DFT-HSE06 gives Ti_ad on free-standing puckered single-layer GeS (remark: the defect holds the carrier little better than the perfect sheet does; the same atoms are lower as another defect; such values missed their lab check) a transition level above valence band (0/-1) of 2.55 eV, a transition level below conduction band (0/-1) of -0.09 eV and a transition level relative to the vacuum level (0/-1) of -3.04 eV. ωB97X-D3(BJ) gives the gas-phase protolysis SiH3N(CH3)2 + N2H4 → SiH2(N(CH3)2)(NHNH2) + H2 a Si-N distance (new bond in the first product) of 1.71 Å, a Si-N Mayer bond order (new bond in the first product) of 1.22, a Hirshfeld charge on the Si in the first product of 0.38 e, a H-H distance (new bond in the second product) of 0.76 Å and a H-H Mayer bond order (new bond in the second product) of 1.00. HSE06 (relaxed in HSE06) gives N on O's site in amorphous In-Zn oxide (In:Zn = 1:2) (at an O site originally bonded to In at 2.11 Å, In at 2.13 Å, In at 2.26 Å, In at 2.32 Å, Fermi level at the conduction band minimum, against ½N2 and ½O2) (remark: a learned potential made the glass; not checked against measurements, and a related check on crystals missed; one site in one model; includes a lasting rearrangement of the glass) a formation energy (charge +1) of 4.97 eV. transition-state theory on rev-vdW-DF2//r2SCAN+rVV10 predicts that the reaction APTES → C9H22NO3Si* + H* (by N-H scission; APTES = (3-aminopropyl)triethoxysilane) on a-HfO2 slab with 6.7 surface OH per nm² (in-plane cell area 1.19 nm², pressure of the gas 10 Pa) (remark: this method missed its lab check on sticking probabilities; a by-product's leaving isn't counted; a higher saddle may lie on the way; an unconfirmed saddle; one patch of a glass that a learned potential made; the product can fall back, so it assumes a further step that takes 1 s; with estimated vibrations) has a log10 of the net rate per site in s⁻¹, ignoring competing reactions (150 °C) of -11.1, a log10 of the net rate per site in s⁻¹, ignoring competing reactions (250 °C) of -10.1, a log10 of the net rate per site in s⁻¹, ignoring competing reactions (350 °C) of -11.2 and a log10 of the net rate per site in s⁻¹, ignoring competing reactions (450 °C) of -12.0. harmonic transition-state theory on rev-vdW-DF2 predicts that H2O(ads) → OH(ads) + H(ads) on Ir(111) at a F precoverage of 13.6 nm⁻² (surface cell area 1.03 nm²) (remark: this method missed its lab check on clean surfaces' barriers; any barrier to entering the layer is left out) has a log10 of the reaction probability per collision from the gas (300 °C, if the layer doesn't block it) of -2.1. scalar-relativistic Hartree-Fock predicts that a free pair of neutral palladium and iridium atoms (lowest-energy spin-unrestricted solution found) (remark: unlike r2SCAN's) has a net number of unpaired spins (0.45 Å apart) of 1. DFT-PBEsol gives the band of the bend of CH bonded to C and Si (the 2nd highest in wavenumber of 3 such; one mode per cell) at the reacting site after the step C2H2(g) → C2H2* (at the two atoms of one dimer (bare Si and bare Si)) on Si(001)-(2×1) surface terminated with hydrogen except at the reaction site (cell area 2.4 nm²) (remark: not checked against measurements; the product may have lower forms) an infrared intensity (per cell, field normal to the surface) of 0.0 km/mol. DFT-r2SCAN predicts that the (101)[010] symmetric tilt GB in C11b-structure MoSi2 has a shortest Mo-Mo distance of 3.20 Å, a shortest Mo-Si distance of 2.54 Å and a shortest Si-Si distance of 2.26 Å. r2SCAN+rVV10//rev-vdW-DF2 predicts that SiFN(CH3)2* → SiN(CH3)2* + F* on Ni/Si-terminated NiSi(111) (remark: not checked against measurements; the surface itself rearranges) has a reaction energy (each species adsorbed separately) of -0.38 eV. DD-RSH-CAM predicts that the O_i defect in cristobalite-like germanium diselenide (space group I-42d) has a distance from the O atom to its nearest neighbour, Ge (charge +2) of 1.77 Å and a distance from the O atom to its nearest neighbour, Ge (charge -2) of 1.79 Å. r2SCAN+rVV10 predicts that acetylacetone (enol) adsorbed on β-Si3N4(0001) with 6.0 NH2 and 6.0 NH per nm² (coverage 0.67 per nm², intact) (remark: at best metastable, as a reacted form is lower in r2SCAN+rVV10) has a deformation energy of the surface of 0.04 eV, a deformation energy of the adsorbate of 0.01 eV, an interaction energy of the deformed adsorbate and surface of -0.59 eV and a nonlocal dispersion term of the adsorption energy of -0.31 eV. HSE06 on r2SCAN geometries gives a Zn atom (neighbours O at 1.93, 1.96, 1.96 and 2.06 Å; nearest metal Zn at 2.63 Å; 2.61 Å from the defect) at interstitial H (charge +1; as a hydroxyl; nearest metals Zn at 2.4 Å, Zn at 2.5 Å, Zn at 2.6 Å, In at 2.7 Å and Zn at 2.8 Å) in amorphous In-Zn oxide (In:Zn = 1:3) (remark: such values missed their lab check; a learned potential made the glass; includes a lasting rearrangement of the glass) a quadrupole coupling C_Q of ⁶⁷Zn of 26.1 MHz and a field-gradient asymmetry η of 0.63. rev-vdW-DF2 predicts that Hf in place of one Ru atom 1.3 Å below the Al-terminated RuAl(100) surface (remark: this method missed its lab check on pure metals) has a substitution energy (Hf taken from solid Hf, Ru returned to solid Ru) of 1.11 eV and a segregation energy (from the like site 4.3 Å deep, negative if this site is favored) of 1.01 eV. r2SCAN+rVV10 predicts that one NH3 molecule in fluorosilicate glass (SiOF) with 7% F (modelled as Si36F8O68) (at one cell's bottleneck, centred 2.37 Å from the nearest atom of the undisturbed glass, closest contact H to F 1.89 Å, at the transition state) (remark: the glass is a bond-switching model) has a Bader charge of the molecule of 0.04 e, a longest bond length in the molecule of 1.017 Å, a largest displacement of an atom of the glass of 0.49 Å and a strain energy of the glass of 0.25 eV. HSE06 ΔSCF on r2SCAN+rVV10 geometries predicts that a Cl atom (bonded to Ti) of intact adsorbed TiCl4 on clean (0001)-oriented α-Al2O3 surface (at a coverage of 0.73/nm²) (remark: its lab check passed, but had no case like this; partly dissociated, with a bond stretched by over 18%) has a core-level Cl 2p3/2 binding energy (from the vacuum level of the adsorbate-free surface, calibrated to one measured line) of 203.42 eV. ωB97X-D3(BJ) predicts that gaseous SiMe2(tBu) (name: (tert-butyl)dimethylsilicon) has a zero-point energy of 5.336 eV. DFT-r2SCAN gives a-InGaSnO_x (In:Ga:Sn = 1:1:1) (remark: a learned potential made the glass; not checked against measurements; sensitive to soft modes) an ionic part of the static dielectric constant of 10.0. ωB97X-D3(BJ) predicts that gaseous LaMe2 (name: dimethyllanthanum) has a Hirshfeld charge on the La atom of 0.65 e, a Hirshfeld charge on each methyl ligand of -0.33 e, a Hirshfeld spin population on the La atom of 0.96 and a Hirshfeld spin population on each methyl ligand of 0.02. scalar-relativistic CCSD(T) gives a free pair of neutral vanadium and tellurium atoms (lowest-lying state found, central collision (b = 0), energy in the centre-of-mass frame) (remark: not checked against measurements) a distance of closest approach (at 1 eV) of 1.889 Å, a distance of closest approach (at 3 eV) of 1.812 Å, a distance of closest approach (at 10 eV) of 1.645 Å, a distance of closest approach (at 30 eV) of 1.417 Å, a distance of closest approach (at 100 eV) of 1.133 Å and a distance of closest approach (at 300 eV) of 0.865 Å. LAK on r2SCAN geometries gives an H atom (neighbours Zn at 1.60 Å (which has 3 O), Zn at 1.92 Å (3 O); nearest O at 2.51 and 2.68 Å) at an O vacancy holding one H (charge -1; as H on metal; the missing O was bonded to 1 Ga and 3 Zn; nearest metals Ga at 1.5 Å, Zn at 1.7 Å, Zn at 1.8 Å, Zn at 2.0 Å and Ga at 3.3 Å) in non-crystalline Ga-Zn oxide of metal composition Ga:Zn = 1:1 (remark: such values missed their lab check, which had only other elements; a learned potential made the glass; metals trap two of the electrons, and in HSE06 such forms are almost never as stable as charge +1) a quadrupole coupling C_Q of ²H of 0.051 MHz and a field-gradient asymmetry η of 0.49. PBEsol in Quantum ESPRESSO on r2SCAN+rVV10 geometries gives a wurtzite-phase AlN (0001) layer between two grounded Ti (0001) contacts (8 cation planes thick, hcp Ti strained to fit the film, single domain) (remark: not checked against measurements; the electrode is strained by up to 5.9%; an interface reacted) an out-of-plane electric field in the film (negative if it opposes the polarization) of 5.6 MV/cm. LAK on r2SCAN geometries gives an O atom (bonded to 4 In; 3.10 Å from the defect) at an O vacancy (charge +2; the missing O was bonded to 2 In, 1 Ga and 1 Zn; nearest metals Zn at 2.1 Å, In at 2.5 Å, In at 2.5 Å, Ga at 2.7 Å and In at 3.5 Å) in a-In–Ga–Zn–O with cation ratio In:Ga:Zn = 3:1:1 (remark: such values missed their lab check; a learned potential made the glass; includes a lasting rearrangement of the glass) a quadrupole coupling C_Q of ¹⁷O of 5.12 MHz. vdW-DF2 predicts that AlEt3 adsorbed on bare Pt(111) (adsorbed as the whole molecule, 0.94 per square nanometre) (remark: the same calculation in r2SCAN+rVV10 missed its lab check; counts from the monomer, though the vapour can be largely dimers; at best metastable, as a reacted form is lower in r2SCAN+rVV10) has an adsorption energy (negative if bound) of -0.91 eV. B3LYP-D4/C-PCM with no outer waters gives aqueous [Ti(C4H3O6)(OH)2(H2O)]⁻ (distorted octahedral, singlet, ligand bound by 1 alcohol O and 2 carboxyl O, protonated at alcohol O; ligand, in any protonation state: L-tartrate) a O-H bond length of the most positive H of 0.971 Å, a zero-point energy of 341.7 kJ/mol and a coordination number of Ti of 6.